We ran ωB97M-V//ωB97X-D3(BJ) on the gas-phase ligand exchange B(CH2CH3)2(CH3) + Zn(C2H5)2 → B(CH2CH3)3 + Zn(C2H5)(CH3) (remark: not checked against measurements) and found that its enthalpy of the singlet transition state for step 1 of 2 relative to the separated reactants at 298 K is 13.9 kJ/mol.